Computed values

We ran r²SCAN on Te migration along the Σ5 (310)[001] symmetric tilt grain boundary in fcc Rh (remark: this method missed its lab check) and found that its energy change on segregation from the lowest-energy site in bulk Rh (negative if energetically favourable) is -1.05 eV.